1. titanium(III) nitride (Fm-3m, no. 225), bound I–vacancy pair, with the vacancy on the N site,, I with 6 Ti and 12 N neighbors: DFT-r2SCAN closest I-Ti contact 2.47 Å, closest I-N contact 3.02 Å, distance from I to the nearest ideal N lattice site (vacant) 0.00 Å